First-principles data

Task: estimate the HSE06 result for In$_{3}$BN$_{4}$ (Cm).
Answer: calculated band-gap energy 1.05 eV

Task: estimate the RPBE result for Cs$_{2}$Ge$_{2}$Cl$_{3}$Br$_{3}$ (P$\bar{4}$m2).
Answer: calculated band-gap energy 0.93 eV

Task: estimate the HSE06 result for a sheet of Sn$_{2}$ZrS$_{6}$.
Answer: calculated band-gap energy 1.84 eV

Q: What does PBE give for brizziite (sodium antimonate)?
A: The calculated band-gap energy is 3.03 eV.
Experiment gives NaSbO3 (R-3) a band gap of 3.6 eV (ilmenite).

Q: What does HSE06@PBE give for indium monosulfide (InS) (I4/mcm) (uniaxial [001] strain of +1.5%)?
A: The calculated band-gap energy is 0.83 eV.
Experiment gives unstrained InS (orthorhombic, Pnnm) a band gap of 2.07 eV (4.2 K).

Q: What does PBEsol give for Hg$_{4}$P (R$\bar{3}$m)?
A: The calculated band-gap energy is 0.00 eV.

Q: What does PBEsol give for Sn$_{5}$C$_{3}$ (Pmm2)?
A: The calculated band-gap energy is 0.00 eV.

Task: estimate the GW (G0W0@PBE) result for LiBSe2 (P3m1) (-1.5% biaxial strain in the (0001) plane) (remark: doubtful: the step to a band edge, which was taken from another method's bands, may not hold here).
Answer: calculated band-gap energy 0.83 eV